DD-RSH-CAM with spin-orbit coupling run on SrSc2Hf4S12 [P-31m] finished: calculated DD-RSH-CAM Eg(min. direct) − Eg(fundamental) = 0.64 eV
r2SCAN meta-GGA run on MoSc22LuSe24S24 [P1] finished: E_form = -1.66 eV/atom
r2SCAN+U run on MoV2O7 [Pa-3] finished: crystal density = 3.11 g cm⁻³, energy above the lowest-energy combination of other phases = 22 meV/atom
HSE06 hybrid DFT run on CdMg15O16 [P4/mmm] finished: calculated bandgap energy = 3.53 eV
r2SCAN meta-GGA run on BaTi2AlO [P4/nmm] finished: E_form = -1.01 eV/atom
r2SCAN meta-GGA run on Au2Ir3Mn2V [Pmma] finished: E_form = -0.40 eV/atom
r2SCAN meta-GGA run on Al2Cu2Sr [I4/mmm], (114) slab finished: γ_surf = 1.09 J/m²
r2SCAN+rVV10 run on Ba4Sb2Te [I-42d], (100) slab finished: γ_surf = 0.61 J/m²
r2SCAN meta-GGA run on Zr3Ca2Ge4 [P41212] finished: E_form = -0.80 eV/atom
r2SCAN+U run on Y6GeV5O24 [I-4m2] (remark: the magnetic order is undecided) finished: net magnetic moment μ = 0.03 μB per atom
r2SCAN+rVV10 run on strontium indium sulfide (SrIn2S4) [Fddd] finished: E_form = -1.30 eV/atom
r2SCAN meta-GGA run on Fe2SiN3 [Cmc21] finished: crystal density = 4.74 g cm⁻³, energy above the lowest-energy combination of other phases = 62 meV/atom, cohesive energy of the solid = 5.25 eV/atom, DOS at the Fermi level = 0.23 per eV per atom
r2SCAN meta-GGA run on PdY3 [Pnma], (010) slab finished: γ_surf = 1.10 J/m²
r2SCAN meta-GGA run on Ta10MgO26 [Pc] finished: net magnetic moment μ = 0.00 μB per atom
r2SCAN meta-GGA run on Nb8Ba7K8PoS32 [P1] finished: mean atomic volume = 29.9 Å³ per atom
r2SCAN meta-GGA run on KBa7In4Nb4O24 [P-43m], neutral O vacancy finished: change in net magnetic moment per vacancy = 0.00 μ_B